## Au<sub>10</sub>KY (#191)
GGA-PBEsol results
density of states within about 0.4 eV of the Fermi level: 0.387 states/eV per atom